DFT results

Compound  Symmetry  Case  Method  Remark  Result
Li2V2SeS3  #156  -  r²SCAN shifted to the HSE06 gap  -  computed energy difference ΔE (absorption onset minus band gap) 0.39 eV; direct absorption edge (α = 10 μm⁻¹) 1.51 eV; direct-transition absorption coefficient α(589 nm) 26 per μm; limiting efficiency of a 0.5-micrometre-thick solar cell based on the direct absorption spectrum 23.9 %
TaCo3 on β-Ga2O3(-201)  -  -  r²SCAN with HSE06 band edges  this method failed its lab check  Schottky barrier to the conduction band 0.45 eV; Schottky barrier to the valence band 3.74 eV
Ti6ON2  P-31m  -  r²SCAN  -  lowest plasmon frequency 10.39 eV; spectral width of the indefinite-permittivity range 0.00 eV
MnAu2Br6  #15  -  r²SCAN+U+rVV10  -  EFG Vzz (Au) 16.0 ×10²¹ V/m²; EFG asymmetry parameter η at the Au site 0.69
Fe6ZnInN2  #166  -  r²SCAN + SOC  -  anisotropy constant K 1.13 MJ/m³; magnetic anisotropy energy (MAE) 0.14 meV per magnetic atom
Rb2TlIrO4  #119  193Ir Mössbauer spectroscopy  r²SCAN  -  quadrupole splitting (QS) at the Ir site 4.63 mm/s; EFG Vzz (Ir) 30.0 ×10²¹ V/m²; EFG asymmetry parameter η at the Ir site 0.00
CaIrGa5  #123  -  r²SCAN  -  absolute value of the nuclear quadrupole coupling constant of iridium 57.2 MHz; position of the highest-frequency peak in the iridium NQR spectrum 28.6 MHz
P2O5  Fdd2  at 300 K  r²SCAN  -  intragrain lattice thermal conductivity along a for a grain size of 100 nm 5.7 W m-1 K-1; intragranular κ_lat along the b axis (grain size 100 nm) 3.7 W m-1 K-1; κL along c in a single 100 nm grain 2.6 W m-1 K-1